Simulation summary

Calculations on TaZn5Ga3 [Cmcm] with r2SCAN meta-GGA yield a formation energy from the elements of -0.04 eV per atom.